Calculated properties

* Cd4SnSiO8 (space group F-43m): HSE06@PBE theoretical band-gap energy 2.1 eV